Calculated properties

HfBi in Pmmn, No. 59; r²SCAN+rVV10; exfoliation energy: 29.0 meV/Å²; exfoliation energy: 99 meV/atom; layer states at Fermi level: 0.34 per eV per atom; layer work function: 4.20 eV; layer thickness between outermost nuclei: 4.75 Å
V$_{3}$O$_{6}$(AsO$_{4}$) in P$\bar{4}$m2, No. 115; r²SCAN+rVV10; exfoliation energy: 22.3 meV/Å²; exfoliation energy: 66 meV/atom; layer ionisation energy: 8.15 eV; layer electron affinity: 6.05 eV; layer thickness between outermost nuclei: 2.06 Å
PuSbOSe$_{2}$ in P4/nmm, No. 129; r²SCAN+rVV10; exfoliation energy: 34.6 meV/Å²; exfoliation energy: 56 meV/atom; layer states at Fermi level: 0.47 per eV per atom; layer work function: 4.35 eV; layer net moment: 4.88 μB per formula unit
NpIClF in R3m, No. 160; r²SCAN+rVV10; exfoliation energy: 12.8 meV/Å²; exfoliation energy: 48 meV/atom; layer step in vacuum level: 0.37 eV